Calculated properties

Within DFT-PBE, neutral V<sub>Hf</sub> in Hf<sub>2</sub>S (hafnium sulfide) in P6<sub>3</sub>/mmc (24 atoms/cell) is found to have a mean radial displacement of the defect's first coordination shell (positive outward) of 0.005 angstrom and a maximum atomic displacement in the host lattice of 0.058 angstrom.